{"formula": "Si", "case": "nickel–tin defect pair (Ni_i–Sn_Si), Q = +1, S = 1/2, point group ~Cs", "xc": "r2SCAN on HSE06 geometries", "remark": "sensitive to the k-mesh", "spin population summed over all Ni atoms [electrons]": 0.17, "spin population summed over all Si atoms [electrons]": 0.76, "spin population summed over all Sn atoms [electrons]": 0.08}